Simulation summary

The point defect P<sub>C</sub> in tetragonal Ti<sub>2</sub>C (dititanium carbide) (I4<sub>1</sub>/amd, No. 141) (1 out of 8) was studied in DFT (PBE) (remark: doubtful: it includes the strain energy of another functional's geometry), where its substitution energy equals 0.8 eV.